| Crystal | Space group | System | measured | Method | Remark | Result |
|---|---|---|---|---|---|---|
| Pd3Cu | I4/mmm | neutral Pd vacancy (site 1 of 2), 32-atom cell, Pd-rich | - | PET-MAD-S 1.6 (machine-learned potential) | - | energy of formation 1.35 eV |
| orthorhombic Sb<sub>2</sub>Te<sub>3</sub> | Pnma | - | Sb2Te3 (R-3m): hole mass = 0.34 m_e (lower valence band, pocket principal axis m2) | PBE+D3(BJ) | - | direction-averaged hole mass m<sub>h</sub> (harmonic mean) 1.345 mₑ |
| monoclinic Ga<sub>2</sub>Al<sub>2</sub>P<sub>3</sub>As (010) surface | Cm | 9.8 Å thick film | - | PBE | - | ionisation energy 5.42 eV |
| corundum-type Ti<sub>2</sub>O<sub>3</sub> | - | - | - | RPBE | doubtful | density of states N(E) averaged over approximately E<sub>F</sub> ± 0.4 eV 0.502 states/eV per atom |
| Zr2TiWSi8 | C222 | - | - | SCAN | doubtful: it includes the strain energy of another functional's geometry | E<sub>form</sub> -0.40 eV atom⁻¹ |
| monoclinic SnSi<sub>3</sub>O<sub>8</sub> | P2 | - | - | PBEsol | - | E<sub>form</sub> -2.44 eV atom⁻¹ |
| monoclinic TaPtAs<sub>2</sub>Br<sub>2</sub> | Pm | two-dimensional (2D) nanosheet, 2-layer | - | PBE+D3(BJ) | - | cleaving energy 0.49 J/m2 |
| Au3AsS3 | R3c | Zn substituting for As, 1 in 4 | - | PBEsol | - | cell parameter a 10.36 angstrom; c lattice constant 9.172 angstrom; doped-site bond distance d<sub>avg</sub>, averaged over the 3 nearest neighbours 2.315 angstrom; volume change per atom -1.566 % |
| IrSbS | Pmn21 | (100) surface, 5.8 Å film | - | PBE | - | calculated E<sub>gap</sub> 0.00 eV |
| hexagonal LiCaSn | P-6m2 | Cd<sub>Li</sub> (3-fold site), substituted fraction x = 1/12 | - | r²SCAN | doubtful | density of states N(E) averaged over approximately E<sub>F</sub> ± 0.4 eV 0.307 states/eV per atom |
| rhombohedral BiSbSe<sub>2</sub>Te | R3m | two-dimensional (2D) nanosheet, number of layers: 1 | bulk BiSbSe2Te (phase not stated): band gap = 0.3 eV (single crystal, approximate, bulk gap of topological insulator) | HSE06@PBE | - | calculated E<sub>gap</sub> 1.39 eV |
| Sn<sub>4</sub>SSe<sub>7</sub> | - | S<sub>Se</sub><sup>0</sup> (site 4 of 7) in a sheet, 36-atom host supercell, chemical potentials taken from the elemental phases | - | PBE | - | energy of formation -0.04 eV |
| trigonal Ti<sub>3</sub>CN<sub>2</sub> (10-10) surface | P-3m1 | 7.9 Å thick film | - | r²SCAN | - | work function Φ 3.95 eV |
| tetragonal RhNiAl<sub>2</sub> (110) surface | P4/mmm | 6.2 Å thick film | - | optB88-vdW | - | work function Φ 4.74 eV |
| tetragonal K<sub>5</sub>Ca<sub>2</sub>Bi<sub>3</sub> | I4/mmm | - | - | PBE | - | cell parameter a 5.666 angstrom; c lattice constant 26.29 angstrom; density 3.552 g/cm^3; mean nearest-neighbour (NN) spacing 3.552 angstrom; shortest interatomic contact 3.285 angstrom |
| Pb<sub>2</sub>Sn<sub>2</sub>SO<sub>3</sub> | - | two-dimensional (2D) nanosheet | - | PBE | doubtful: the cell and its end members may not have kept one structure | E<sub>mix</sub> (reference: PbSnO<sub>2</sub> and PbSnS<sub>2</sub> sheets of the same type) 105.5 meV per atom |
| monoclinic Fe<sub>2</sub>TeSO<sub>8</sub>F<sub>2</sub> | C2 | O<sub>i</sub><sup>0</sup>, periodic cell with 28 atoms | - | HSE06 | - | calculated widest band gap in the vicinity of the Fermi level 3.400 eV; calculated energy gap between occupied and unoccupied states 3.400 eV; total magnetic moment per cell 0.000 μB; max. atomic spin moment m<sub>s</sub> 4.057 μB |
| M'-YTaO<sub>4</sub> | P2/c | H<sub>i</sub><sup>0</sup>, 24-atom host supercell, chemical potentials taken from the elemental phases | - | PBEsol | - | energy of formation 2.11 eV |
| Sr3HfTaNbO9 | Amm2 | - | - | r²SCAN | - | density 7.099 g/cm^3; mean nearest-neighbour (NN) spacing 2.182 angstrom; cell parameter a 4.053 angstrom; length of lattice vector b 5.753 angstrom; c lattice constant 17.24 angstrom; average distance between Nb and its 6 nearest neighbours 2.037 angstrom |
| monoclinic Ta<sub>3</sub>Ti<sub>2</sub>C<sub>5</sub> | C2/m | V<sub>Ta</sub><sup>0</sup> (site 1 of 2), 30-atom host supercell, chemical potentials taken from the elemental phases | - | LDA | doubtful: it includes the strain energy of another functional's geometry | energy of formation 6.46 eV |
| cubic YAg<sub>4</sub>In | F-43m | In<sub>Ag</sub><sup>0</sup>, 24-atom host supercell, chemical potentials taken from the elemental phases | - | MACE-MPA-0 (machine-learned potential) | - | energy of formation 0.26 eV |
| monoclinic InTeI | P2<sub>1</sub>/c | - | - | HSE06@PBE | - | calculated E<sub>gap</sub> 1.67 eV |
| hexagonal ZrTiGe<sub>2</sub> (11-20) surface | P-6m2 | 5.9 Å thick film | - | PBE | - | surface energy γ 1.72 J/m2 |
| rhombohedral ZnSiCS (11-20) surface | R3m | 6.6 Å thick film | - | PBEsol+D3(BJ) | - | ionisation energy 4.88 eV |